Calculated properties

a film of orthorhombic LaScO3 (001) on orthorhombic CaZrO3 (001) was studied in r2SCAN+rVV10 with HSE06 band edges, where its valence-band edge of LaScO3 above that of CaZrO3 equals 0.350 eV and its conduction-band edge of LaScO3 above that of CaZrO3 equals 0.556 eV.
pyrochlore Y2Ti2O7 (Fd-3m) was studied in HSE, where its computed energy gap equals 4.50 eV.
a film of rhombohedral YOF (0001) on rock-salt LiI (111) was studied in r2SCAN+rVV10 with HSE06 band edges, where its valence-band edge of YOF above that of LiI equals -2.74 eV and its conduction-band edge of YOF above that of LiI equals -1.04 eV.
Within r2SCAN+rVV10 with HSE06 band edges, a film of cubic CdS (110) on tetragonal CuAlS2 (110) is found to have a valence-band edge of CdS above that of CuAlS2 of -0.767 eV and a conduction-band edge of CdS above that of CuAlS2 of -1.79 eV.
hexagonal TlInS2 (0001)/hexagonal BN (0001) was studied in r2SCAN+rVV10, where its interfacial work of separation equals 0.204 J/m², its minimum interfacial distance equals 3.51 Å and its interfacial dipole equals 0.250 eV.
Within r2SCAN+rVV10, cubic Rb2Se (111)/α-Cr2O3 (0001) is found to have an interfacial work of separation of 0.849 J/m², a minimum interfacial distance of 2.69 Å and an interfacial dipole of -1.90 eV.
Within r2SCAN+rVV10 with HSE06 band edges, Pnma Sb2Se3(100) on F-43m AlP(100) is found to have a valence-band edge of Sb2Se3 above that of AlP of 0.361 eV and a conduction-band edge of Sb2Se3 above that of AlP of -0.563 eV.
4H SiC (11-20)/monoclinic TaON (100) was studied in r2SCAN+rVV10, where its interfacial work of separation equals 3.71 J/m², its minimum interfacial distance equals 1.65 Å and its interfacial dipole equals -0.220 eV.